{"compound": "orthorhombic LuPtGa", "space_group": "Pnma, no. 62", "system": "structure optimized with r2SCAN, axes chosen so that c > a > b", "method": "HSE06 + Boltzmann transport with a constant relaxation time", "remark": "the same calculation in r2SCAN missed its lab check on Hall coefficients for a constant mean free path; a component's sign depends on the scattering that is assumed; so anisotropic that a polycrystal's value can lie far from the mean", "ordinary weak-field Hall coefficient at 295 K (negative if electron-like) (field along a) [×10⁻¹⁰ m³/C]": 5.17, "ordinary weak-field Hall coefficient at 295 K (negative if electron-like) (field along b) [×10⁻¹⁰ m³/C]": 2.45, "ordinary weak-field Hall coefficient at 295 K (negative if electron-like) (field along c) [×10⁻¹⁰ m³/C]": 1.02, "ordinary weak-field Hall coefficient at 295 K (negative if electron-like) (averaged over directions) [×10⁻¹⁰ m³/C]": 2.88}
{"compound": "orthorhombic Rb₂Au₃", "space_group": "Immm, no. 71", "system": "r²SCAN geometry, a < b < c setting", "method": "PBEsol + Boltzmann transport with a constant relaxation time", "remark": "the same calculation in r2SCAN missed its lab check on Hall coefficients for a constant mean free path; so anisotropic that a polycrystal's value can lie far from the mean", "ordinary weak-field Hall coefficient at 295 K (negative if electron-like) (field along a) [×10⁻¹⁰ m³/C]": -4.43, "ordinary weak-field Hall coefficient at 295 K (negative if electron-like) (field along b) [×10⁻¹⁰ m³/C]": -5.50, "ordinary weak-field Hall coefficient at 295 K (negative if electron-like) (field along c) [×10⁻¹⁰ m³/C]": 0.830, "ordinary weak-field Hall coefficient at 295 K (negative if electron-like) (averaged over directions) [×10⁻¹⁰ m³/C]": -3.04}
{"compound": "orthorhombic MgNiGe", "space_group": "Pnma, no. 62", "system": "structure optimized with r2SCAN, axes chosen so that c > a > b", "method": "PBEsol + Boltzmann transport with a constant relaxation time", "remark": "the same calculation in r2SCAN missed its lab check on Hall coefficients for a constant mean free path; the mean Hall coefficient's sign depends on the scattering that is assumed; so anisotropic that a polycrystal's value can lie far from the mean", "ordinary weak-field Hall coefficient at 295 K (negative if electron-like) (field along a) [×10⁻¹⁰ m³/C]": 2.35, "ordinary weak-field Hall coefficient at 295 K (negative if electron-like) (field along b) [×10⁻¹⁰ m³/C]": 0.649, "ordinary weak-field Hall coefficient at 295 K (negative if electron-like) (field along c) [×10⁻¹⁰ m³/C]": 1.61, "ordinary weak-field Hall coefficient at 295 K (negative if electron-like) (averaged over directions) [×10⁻¹⁰ m³/C]": 1.54}
{"compound": "VCoB3", "space_group": "Cmcm", "system": "r2SCAN structure, axes c < a < b", "method": "r2SCAN + Boltzmann transport with a constant mean free path", "remark": "this method missed its lab check; the mean Hall coefficient's sign depends on the scattering that is assumed; so anisotropic that a polycrystal's value can lie far from the mean", "ordinary weak-field Hall coefficient at 295 K (negative if electron-like) (field along a) [×10⁻¹⁰ m³/C]": -1.05, "ordinary weak-field Hall coefficient at 295 K (negative if electron-like) (field along b) [×10⁻¹⁰ m³/C]": -2.27, "ordinary weak-field Hall coefficient at 295 K (negative if electron-like) (field along c) [×10⁻¹⁰ m³/C]": 1.51, "ordinary weak-field Hall coefficient at 295 K (negative if electron-like) (averaged over directions) [×10⁻¹⁰ m³/C]": -0.602}
{"compound": "CsCl-type LaTl", "space_group": "Pm3̄m, no. 221", "system": "after r2SCAN structural relaxation", "method": "LAK + Boltzmann transport with a constant mean free path", "remark": "the same calculation in r2SCAN missed its lab check; the mean Hall coefficient's sign depends on the scattering that is assumed", "ordinary weak-field Hall coefficient at 295 K (negative if electron-like) [×10⁻¹⁰ m³/C]": 3.45}
{"compound": "orthorhombic Y₁₁Ni₄In₉", "space_group": "Cmmm, no. 65", "system": "r2SCAN cell and atomic positions, with b > a > c", "method": "r2SCAN with spin–orbit coupling + Boltzmann transport with a constant mean free path", "remark": "the same calculation in r2SCAN missed its lab check; the mean Hall coefficient's sign depends on the scattering that is assumed; so anisotropic that a polycrystal's value can lie far from the mean", "ordinary weak-field Hall coefficient at 295 K (negative if electron-like) (field along a) [×10⁻¹⁰ m³/C]": -4.18, "ordinary weak-field Hall coefficient at 295 K (negative if electron-like) (field along b) [×10⁻¹⁰ m³/C]": -4.01, "ordinary weak-field Hall coefficient at 295 K (negative if electron-like) (field along c) [×10⁻¹⁰ m³/C]": 19.0, "ordinary weak-field Hall coefficient at 295 K (negative if electron-like) (averaged over directions) [×10⁻¹⁰ m³/C]": 3.60}
{"compound": "tetragonal LaAl₄", "space_group": "I4/mmm, no. 139", "system": "after r2SCAN structural relaxation", "method": "HSE06 + Boltzmann transport with a constant mean free path", "remark": "the same calculation in r2SCAN missed its lab check", "ordinary weak-field Hall coefficient at 295 K (negative if electron-like) (field along a) [×10⁻¹⁰ m³/C]": 2.29, "ordinary weak-field Hall coefficient at 295 K (negative if electron-like) (field along c) [×10⁻¹⁰ m³/C]": 3.90, "ordinary weak-field Hall coefficient at 295 K (negative if electron-like) (averaged over directions) [×10⁻¹⁰ m³/C]": 2.83}
{"compound": "tetragonal Ti₂Cu", "space_group": "I4/mmm, no. 139", "system": "after r2SCAN structural relaxation", "method": "r2SCAN + Boltzmann transport with a constant relaxation time", "remark": "this method missed its lab check on Hall coefficients for a constant mean free path", "ordinary weak-field Hall coefficient at 295 K (negative if electron-like) (field along a) [×10⁻¹⁰ m³/C]": 6.85, "ordinary weak-field Hall coefficient at 295 K (negative if electron-like) (field along c) [×10⁻¹⁰ m³/C]": 0.811, "ordinary weak-field Hall coefficient at 295 K (negative if electron-like) (averaged over directions) [×10⁻¹⁰ m³/C]": 4.83}
{"compound": "tetragonal La₃In₄Ge", "space_group": "I4/mcm, no. 140", "system": "after r2SCAN structural relaxation", "method": "r2SCAN with spin–orbit coupling + Boltzmann transport with a constant mean free path", "remark": "the same calculation in r2SCAN missed its lab check; the mean Hall coefficient's sign depends on the scattering that is assumed", "ordinary weak-field Hall coefficient at 295 K (negative if electron-like) (field along a) [×10⁻¹⁰ m³/C]": -1.29, "ordinary weak-field Hall coefficient at 295 K (negative if electron-like) (field along c) [×10⁻¹⁰ m³/C]": 5.37, "ordinary weak-field Hall coefficient at 295 K (negative if electron-like) (averaged over directions) [×10⁻¹⁰ m³/C]": 0.931}
{"compound": "cubic AgAuCd₂", "space_group": "Fm3̄m, no. 225", "system": "after r2SCAN structural relaxation", "method": "r2SCAN with spin–orbit coupling + Boltzmann transport with a constant mean free path", "remark": "the same calculation in r2SCAN missed its lab check; the lattice has imaginary phonons at 295 K in one or more functionals", "ordinary weak-field Hall coefficient at 295 K (negative if electron-like) [×10⁻¹⁰ m³/C]": 0.565}
{"compound": "tetragonal Nb₃Ru₅B₂", "space_group": "P4/mbm, no. 127", "system": "after r2SCAN structural relaxation", "method": "HSE06 + Boltzmann transport with a constant relaxation time", "remark": "the same calculation in r2SCAN missed its lab check on Hall coefficients for a constant mean free path; so anisotropic that a polycrystal's value can lie far from the mean", "ordinary weak-field Hall coefficient at 295 K (negative if electron-like) (field along a) [×10⁻¹⁰ m³/C]": 0.158, "ordinary weak-field Hall coefficient at 295 K (negative if electron-like) (field along c) [×10⁻¹⁰ m³/C]": 81.9, "ordinary weak-field Hall coefficient at 295 K (negative if electron-like) (averaged over directions) [×10⁻¹⁰ m³/C]": 27.4}
{"compound": "trigonal ditantalum nitride (Ta₂N)", "space_group": "P3̄m1, no. 164", "method": "PBEsol + Boltzmann transport with electron-phonon scattering", "remark": "the same calculation in r2SCAN missed its lab check on Hall coefficients for a constant mean free path", "ordinary weak-field Hall coefficient at 295 K (negative if electron-like) (field along a) [×10⁻¹⁰ m³/C]": -0.995, "ordinary weak-field Hall coefficient at 295 K (negative if electron-like) (field along c) [×10⁻¹⁰ m³/C]": -0.430, "ordinary weak-field Hall coefficient at 295 K (negative if electron-like) (averaged over directions) [×10⁻¹⁰ m³/C]": -0.807, "phonon-limited Hall mobility at 295 K (from the means over directions) [cm²/(V s)]": 5.7}